| compound | symmetry | system | functional | theoretical band gap [eV] |
|---|---|---|---|---|
| ordered Mg0.75Zn0.25O | Pmm2 | biaxial ε_∥ = +0.75%, (010) plane | GGA-PBEsol | 1.73 |
| CdSc2O4 | Fd-3m | at the lattice parameters of CdIn2O4 | r2SCAN meta-GGA | 2.90 |